Calculated properties

According to ωB97M-V/C-PCM//B3LYP-D4, the acid-hydrolytic rupture of the Si–N linkage of Si(NH2)3-NH2 (a molecular model of silicon nitride) by H3O⁺ in aqueous media (6 further explicit waters, etchant at 1 mol/L, associative path) (remark: this method missed its lab check; ωB97M-V's Si-N barriers are far below those from measured etch rates) has a Gibbs energy barrier at 25 °C (largest rise from the reactants or any minimum reached first, even off the path) of 30.6 kJ/mol and a log10 of the Eyring rate per bond in s⁻¹ (25 °C, 1 mol/L of etchant) of 7.4.

According to DLPNO-CCSD(T)/CBS//B3LYP-D4 plus ωB97M-V/SMD solvation, Si–N bond cleavage in SiF3-N(CH3)SiH3 (a cluster model of SiCN) by OH⁻ in aqueous solution (3 further explicit waters, etchant at 1 mol/L, an alternative to the lowest path found, associative path) (remark: this method missed its lab check; ωB97M-V's Si-N barriers are far below those from measured etch rates) has a Gibbs energy barrier at 25 °C (largest rise from the reactants or any minimum reached first) of 53.7 kJ/mol.

According to ωB97M-V/SMD//B3LYP-D4, the aqueous cleavage of the Ga-N bond of Ga(NH2)2(NH3)-NHGa(NH2)2(NH3) (a cluster model of GaN) by H3PO4 (3 further explicit waters, etchant at 1 mol/L, a path on which the metal first binds the new group) (remark: this method missed its lab check; the metal has fewer neighbors than in many solids, so may react far more easily than its film; the metal may hold too few waters; ωB97M-V's barriers on metals are below measured ones; forms with a further bridge, which can be much lower, were left out) has a Gibbs energy barrier at 25 °C (largest rise from the reactants or any minimum reached first) of 42.0 kJ/mol and a log10 of the Eyring rate per bond in s⁻¹ (25 °C, 1 mol/L of etchant) of 5.4.

At the PBE0-D3(BJ)/SMD//B3LYP-D4 level, the aqueous reaction of water with the AlAs model cluster Al(OH)2(H2O)-AsH2 that breaks the Al–As bond (3 further explicit waters, in pure water, an alternative to the lowest path found, hydrolysis) (remark: this method missed its lab check; the metal has fewer neighbors than in many solids, so may react far more easily than its film; the metal may hold too few waters; ωB97M-V's barriers on metals are below measured ones) shows a Gibbs energy barrier at 25 °C (largest rise from the reactants or any minimum reached first) of 45.9 kJ/mol.

At the ωB97M-V/C-PCM//B3LYP-D4 level, the aqueous cleavage of the In-As bond of In(OH)2(H2O)-AsH2 (a cluster model of InAs) by acid hydrolysis with H3O⁺ (2 further explicit waters, etchant at 1 mol/L, hydrolysis) (remark: this method missed its lab check; the metal has fewer neighbors than in many solids, so may react far more easily than its film; the metal may hold too few waters; ωB97M-V's barriers on metals are below measured ones) shows a Gibbs energy barrier at 25 °C (largest rise from the reactants or any minimum reached first) of 124.3 kJ/mol and a log10 of the Eyring rate per bond in s⁻¹ (25 °C, 1 mol/L of etchant) of -9.0.

At the LC-ωPBE-D3(BJ)/SMD//B3LYP-D4 level, F⁻-mediated scission of the B–N bond in B(NH2)2–NHB(NH2)2 in water (boron nitride cluster model) (3 further explicit waters, etchant at 1 mol/L, associative path) (remark: this method missed its lab check) shows a Gibbs energy barrier at 25 °C (largest rise from the reactants or any minimum reached first) of 127.2 kJ/mol and a log10 of the Eyring rate per bond in s⁻¹ (25 °C, 1 mol/L of etchant) of -9.5.

At the ωB97M-V/C-PCM//B3LYP-D4 level, Si–O bond cleavage in Si(OSiH3)(OH)2-OSiH3 (a cluster model of SiO2) by OH⁻ in aqueous solution (no further explicit waters, etchant at 1 mol/L, associative path) (remark: this method missed its lab check; with so few waters the barrier may be far off) shows a Gibbs energy barrier at 25 °C (largest rise from the reactants or any minimum reached first) of 49.8 kJ/mol and a log10 of the Eyring rate per bond in s⁻¹ (25 °C, 1 mol/L of etchant) of 4.1.

According to PBE0-D3(BJ)/SMD//B3LYP-D4, the Zn-O bond-breaking reaction between HF and Zn(OH)(H2O)2-OZn(OH)(H2O)2 in water (model cluster for oxides of In, Ga, Zn or Sn, including IGZO and ITO) (3 further explicit waters, etchant at 1 mol/L, an alternative to the lowest path found, a path on which the metal first binds the new group) (remark: this method missed its lab check; the metal has fewer neighbors than in many solids, so may react far more easily than its film; the metal may hold too few waters; ωB97M-V's barriers on metals are below measured ones; forms with a further bridge, which can be much lower, were left out) has a Gibbs energy barrier at 25 °C (largest rise from the reactants or any minimum reached first) of 34.7 kJ/mol.

At the r2SCAN-D4/SMD//B3LYP-D4 level, aqueous OH⁻ cleaving the Si-Si bond of SiF3-SiH2PH2 (phosphorus-doped Si, cluster model) (3 further explicit waters, etchant at 1 mol/L, an alternative to the lowest path found, associative path) (remark: this method missed its lab check; rough, as a constrained structure stands in for a saddle) shows a Gibbs energy barrier at 25 °C (largest rise from the reactants or any minimum reached first) of 64.9 kJ/mol.

At the DLPNO-CCSD(T)/CBS//B3LYP-D4 plus ωB97M-V/SMD solvation level, the scission of the Si-N bond of SiF3-N(SiH3)2 (a Si3N4 model cluster) by OH⁻ in aqueous solution (no further explicit waters, etchant at 1 mol/L, associative path) (remark: this method missed its lab check; with so few waters the barrier may be far off; ωB97M-V's Si-N barriers are far below those from measured etch rates) shows a Gibbs energy barrier at 25 °C (largest rise from the reactants or any minimum reached first) of 94.7 kJ/mol and a log10 of the Eyring rate per bond in s⁻¹ (25 °C, 1 mol/L of etchant) of -3.8.

According to ωB97M-V/C-PCM//B3LYP-D4, aqueous-phase Hf–N bond scission by F⁻ in the model cluster HfF3-NH2 for the oxidised surface of hafnium nitride (3 further explicit waters, etchant at 1 mol/L, a path on which the metal first binds the new group) (remark: this method missed its lab check; the metal has fewer neighbors than in many solids, so may react far more easily than its film; the metal may hold too few waters; ωB97M-V's barriers on metals are below measured ones) has a Gibbs energy barrier at 25 °C (largest rise from the reactants or any minimum reached first) of 50.1 kJ/mol and a log10 of the Eyring rate per bond in s⁻¹ (25 °C, 1 mol/L of etchant) of 4.0.

According to r2SCAN-D4/SMD//B3LYP-D4, the wet-etch reaction in which aqueous F⁻ breaks the Si-Si bond of silicon modeled as a Si(SiH3)F2-SiH3 cluster (1 further explicit water, etchant at 1 mol/L, associative path) (remark: this method missed its lab check; rough, as its top isn't a saddle; with so few waters the barrier may be far off) has a Gibbs energy barrier at 25 °C (largest rise from the reactants or any minimum reached first) of 64.8 kJ/mol and a log10 of the Eyring rate per bond in s⁻¹ (25 °C, 1 mol/L of etchant) of 1.4.

At the LC-ωPBE-D3(BJ)/SMD//B3LYP-D4 level, the Si-H bond cleavage of cluster SiH(GeH3)2-H (SiGe model) by OH⁻(aq) with N(CH3)4⁺(aq) (3 further explicit waters, etchant at 1 mol/L, its parts already together, associative path) (remark: this method missed its lab check; rough, as its top isn't a saddle) shows a Gibbs energy barrier at 25 °C (largest rise from the reactants or any minimum reached first) of 69.0 kJ/mol and a log10 of the Eyring rate per bond in s⁻¹ (25 °C, 1 mol/L of preassociated etchant) of 0.7.

According to LC-ωPBE-D3(BJ)/SMD//B3LYP-D4, the combined attack of H3PO4 and H3O⁺ on a Si(CH3)(NH2)2-NHSiH3 cluster representing SiCN with Si–N bond rupture in aqueous medium (3 further explicit waters, etchant at 1 mol/L, its parts already together, associative path) (remark: this method missed its lab check; probably overstates the barrier, as another protonated group would leave first; ωB97M-V's Si-N barriers are far below those from measured etch rates) has a Gibbs energy barrier at 25 °C (largest rise from the reactants or any minimum reached first) of 46.8 kJ/mol and a log10 of the Eyring rate per bond in s⁻¹ (25 °C, 1 mol/L of preassociated etchant) of 4.6.

According to LC-ωPBE-D3(BJ)/SMD//B3LYP-D4, bond-breaking attack by two HF on the Si–C bond of the low-k SiOCH model cluster Si(OSiH3)2(OH)–CH3 in water (3 further explicit waters, etchant at 1 mol/L, its parts already together, associative path) (remark: this method missed its lab check) has a Gibbs energy barrier at 25 °C (largest rise from the reactants or any minimum reached first) of 177.4 kJ/mol and a log10 of the Eyring rate per bond in s⁻¹ (25 °C, 1 mol/L of preassociated etchant) of -18.3.

According to ωB97M-V/SMD//B3LYP-D4, the scission of the Si-N bond of Si(OH)3-NHSiF3 (a Si3N4 model cluster) by OH⁻ in aqueous solution (3 further explicit waters, etchant at 1 mol/L, associative path) (remark: this method missed its lab check; ωB97M-V's Si-N barriers are far below those from measured etch rates) has a Gibbs energy barrier at 25 °C (largest rise from the reactants or any minimum reached first) of 58.7 kJ/mol, a log10 of the Eyring rate per bond in s⁻¹ (25 °C, 1 mol/L of etchant) of 2.5 and a log10 of the second-order Eyring rate constant per bond in L mol⁻¹ s⁻¹ (25 °C, dilute limit) of 6.5.